Simulation summary

Crystal  Space group  Case  Functional  Remark  Result
cubic WN  #221  C trapped at a vacancy of W, carbon with 5 W in its first coordination shell  PBEsol on rescaled r2SCAN geometries  not checked against measurements  ZPE-uncorrected E_bind(C_i–vacancy) with attraction taken as positive 0.99 eV; zero-point-corrected vacancy binding energy E_bind of interstitial C (ZPE from r2SCAN, positive when binding is favorable) 0.99 eV
Co  P63/mmc  C trapped at a vacancy, ferromagnetic, C next to 5 Co  r2SCAN on rescaled RPBE geometries  not checked against measurements; this functional tends to overestimate metals' moments  ZPE-uncorrected E_bind(C_i–vacancy) with attraction taken as positive 0.30 eV; ZPE-corrected binding energy Eb between interstitial C and the vacancy (RPBE ZPE, positive when binding is favourable) 0.31 eV